| Crystal | System | Theory | Remark | Result |
|---|---|---|---|---|
| decomposition of surface-bound CH2CHCHCH2O to surface-bound CH2CHCHCHO and hydrogen adatom on Ru(0001) | - | r²SCAN+rVV10//rev-vdW-DF2 | not checked against measurements | ΔE_rxn (species adsorbed separately) -0.54 eV |
| Mo(110) (clean surface) | reaction MoO2Cl2 → MoO2Cl* + Cl* at a full inhibitor layer of benzenethiol (bound by PhSH → C6H5* + S* + ½ H2; 2.0 per nm²), simulation cell cross-section 1.54 nm² | r²SCAN+rVV10 | not checked against measurements; other bonds change too | reaction energy from the separated reactants to the adsorbed products -3.59 eV |